Computed values

| Crystal | Symmetry | System | expt. | Method | Result |
|---|---|---|---|---|---|
| Al1 B4 Sb5 | R3m | - | - | r²SCAN | a 3.815 Å; cell length c 47.86 Å; volumetric mass density 5.608 g/cm³; average nearest-neighbor distance 2.308 Å |
| Au1 Ba2 | P-3m1 | - | - | r²SCAN | a 4.766 Å; cell length c 7.702 Å; volumetric mass density 5.168 g/cm³; average nearest-neighbor distance 3.270 Å; shortest bond length from Au to its first coordination sphere 3.270 Å; maximum first-shell bond length around gold 3.270 Å |
| Ca2 Ga1 Ir2 Si1 | P4mm | - | - | r²SCAN | a 4.200 Å; cell length c 6.924 Å; volumetric mass density 7.647 g/cm³; average nearest-neighbor distance 2.639 Å; avg. distance from Ir to its 4 NNs 2.470 Å |
| C4 Ge1 Si5 | I-4m2 | - | - | r²SCAN | a 3.181 Å; cell length c 23.57 Å; volumetric mass density 3.636 g/cm³; average nearest-neighbor distance 1.942 Å |
| Sc2 Se3 | R-3 | - | Sc2 Se3 (Sc2S3 type, orthorhombic, Fddd): density = 4.55 g/cm³ (298 K) | r²SCAN | a 6.689 Å; cell length c 19.10 Å; volumetric mass density 4.400 g/cm³; average nearest-neighbor distance 2.678 Å; closest interatomic contact involving scandium 2.672 Å |
| B4 Ga3 P7 | I-4m2 | at 1.5 GPa | - | HSE | a 3.424 Å; cell length c 35.41 Å; volumetric mass density 3.754 g/cm³; average nearest-neighbor distance 2.079 Å; shortest bond length from P to its first coordination sphere 2.022 Å; maximum first-shell bond length around phosphorus 2.282 Å |
| As1 Be1 Na1 | P4/nmm | - | As1 Be1 Na1 (Ni2In type, P63/mmc): density = 3.16 g/cm³ (directly measured density) | r²SCAN | a 3.888 Å; cell length c 6.834 Å; volumetric mass density 3.437 g/cm³; average nearest-neighbor distance 2.552 Å; avg. distance from As to its 4 NNs 2.353 Å |
| Ga4PAs2Sb | I-4 | -2% uniaxial strain along [110] | - | HSE | a 5.687 Å; cell length c 11.57 Å; volumetric mass density 5.164 g/cm³; average nearest-neighbor distance 2.432 Å; shortest bond length from As to its first coordination sphere 2.441 Å; maximum first-shell bond length around arsenic 2.489 Å |
| BeC2 | P42/mnm | - | - | r2SCAN+rVV10 | a 3.354 Å; cell length c 5.129 Å; volumetric mass density 1.902 g/cm³; average nearest-neighbor distance 1.414 Å; avg. distance from Be to its 2 NNs 1.748 Å |
| B2 Ga1 N2 P1 | I-4m2 | -0.5% biaxial strain in the (110) plane | - | r²SCAN | a 2.988 Å; cell length c 12.87 Å; volumetric mass density 4.344 g/cm³; average nearest-neighbor distance 1.779 Å; shortest bond length from B to its first coordination sphere 1.713 Å; maximum first-shell bond length around boron 1.903 Å |
| Cd1 Mg4 O6 Zn1 | P-3m1 | -1.6% uniaxial strain along [0001] | - | r²SCAN | a 3.044 Å; cell length c 14.78 Å; volumetric mass density 5.193 g/cm³; average nearest-neighbor distance 2.123 Å; shortest bond length from Cd to its first coordination sphere 2.315 Å; maximum first-shell bond length around cadmium 2.315 Å |
| W2RuNi | Pmm2 | - | - | r²SCAN | a 2.753 Å; lattice parameter b 4.336 Å; cell length c 4.680 Å; volumetric mass density 15.68 g/cm³; average nearest-neighbor distance 2.654 Å; shortest bond length from W to its first coordination sphere 2.646 Å |
| FeGe2 | I4/mcm | at 3 GPa | FeGe2 (tetragonal, I4/mcm) at ambient pressure: density = 7.7 g/cm³; FeGe2 (C16 type, I4/mcm) at ambient pressure: a = 5.911, c = 5.001 Å | r²SCAN | a 5.860 Å; cell length c 4.869 Å; volumetric mass density 7.989 g/cm³; average nearest-neighbor distance 2.498 Å; shortest bond length from Ge to its first coordination sphere 2.529 Å; maximum first-shell bond length around germanium 3.135 Å |
| Ac1 Cs1 Se2 | P63/mmc | -0.8% biaxial strain in the (11-20) plane | - | r²SCAN | a 4.600 Å; cell length c 16.71 Å; volumetric mass density 5.579 g/cm³; average nearest-neighbor distance 3.264 Å; shortest bond length from Cs to its first coordination sphere 3.664 Å; maximum first-shell bond length around cesium 3.671 Å |
| Ca1 O6 Sc2 Zr1 | R3 | at 5 GPa | - | r²SCAN | a 5.437 Å; cell length c 14.23 Å; volumetric mass density 4.339 g/cm³; average nearest-neighbor distance 2.066 Å; shortest bond length from O to its first coordination sphere 2.021 Å; maximum first-shell bond length around oxygen 2.445 Å |
| Si3 Sn1 | Cm | -1.5% biaxial strain in the (001) plane | - | HSE | a 13.16 Å; lattice parameter b 3.975 Å; cell length c 7.072 Å; volumetric mass density 3.691 g/cm³; average nearest-neighbor distance 2.398 Å; shortest bond length from Sn to its first coordination sphere 2.542 Å |